orthorhombic MgPb₂Se₃ (space group Immm, no. 71), +1% (001) biaxial strain | EV93 | hole effective mass m_h* harmonically averaged over directions 0.239 m0